Crystal & Symmetry & Case & measured & Method & Remark & Result \\
\hline
Nb5 Ti2 & R-3m, #166 & - & - & MACE-MPA-0 (machine-learned potential) & - & lowest optical phonon at the zone centre (negative if imaginary) 89.01 cm⁻¹ \\
As2 Ga1 In1 & Cm, #8 & - & Ga0.5In0.5As (alloy, F-43m): band gap = 0.72 eV (polycrystal, 300 K, direct, n = 5e16 to 2.5e18 cm-3, photoconductivity) & GW (G₀W₀@r2SCAN) & - & calculated band gap 0.7 eV \\
As1 Au1 Te4 & C2/m, #12 & under uniaxial strain of +1.5% in the [100] direction & - & vdW-DF3-opt1 & - & volume 27 Å³ per atom \\
Zn3CdSSe2Te & Pm & - & - & DFT-PBEsol & - & formation energy -0.6 eV per atom \\
Al6 Cu1 Zn2 & P-62m, #189 & - & - & DFT-PBEsol & - & volume 15 Å³ per atom \\
C1 O1 Zr2 & R-3m, #166 & under uniaxial strain of +1% in the [0001] direction & - & DFT-PBEsol & - & density of states within about 0.2 eV of the Fermi level 0.298 states/eV per atom; mean Fermi velocity 6.701 10⁵ m/s; Drude plasma energy (mean over directions) 5.970 eV; Drude plasma energy (in the basal plane) 6.776 eV; Drude plasma energy (along c) 3.888 eV; resistivity times mean free path, ρλ (mean over directions) 11.40 10⁻¹⁶ Ω m² \\
Ir1 Li1 Pb1 Zr1 & F-43m, #216 & - & - & PET-MAD-S 1.6 (machine-learned potential) & - & shear modulus (Hill average) 42.19 GPa; Young's modulus (Hill average) 114.0 GPa; elastic constant C11 159.5 GPa; elastic constant C12 111.4 GPa; elastic constant C44 61.38 GPa; Poisson's ratio (Hill average) 0.351 \\
InNbCu4 & F-43m & - & - & MACE-MPA-0 (machine-learned potential) & without LO-TO splitting & highest zone-center phonon 291 cm⁻¹ \\
Ba2Mn2Ni2Sb3As & C2 & - & - & DFT-PBEsol & - & density of states within about 0.4 eV of the Fermi level 0.663 states/eV per atom; spin polarisation near the Fermi level -1.49 %; shear modulus (Hill average) 23.05 GPa; Young's modulus (Hill average) 60.36 GPa; highest zone-centre vibration of the computed cell 267.2 cm⁻¹; largest spin moment on one atom 3.129 μB \\
In1 Pt2 Sc1 & P6$_3$/mmc, #194 & - & - & PET-OMat-S (machine-learned potential) & - & bulk modulus 134 GPa \\
Ta2V3Cr & R-3m & - & - & AM05 & - & density of states within about 0.2 eV of the Fermi level 0.703 states/eV per atom \\
Al2 C4 Mo1 Ti5 & P3m1, #156 & - & - & DFT (r2SCAN) & - & density of states within about 0.4 eV of the Fermi level 0.316 states/eV per atom \\
Be4Mg3Se2Te5 & R3m & - & - & revPBE0 & - & calculated smallest direct gap 3.196 eV \\
Pd3Zn & Pm-3m & -1.5% biaxial strain in the (001) plane & - & hybrid DFT (HSE06) & - & calculated band gap 0.0 eV \\
Ba1 Mg2 O3 & Immm, #71 & - & - & GAM & - & volume 14 Å³ per atom \\
Mg1 Na2 Se4 Zr1 & P2/m, #10 & - & - & DFT-PBEsol & doubtful & electron effective mass 0.42 electron masses \\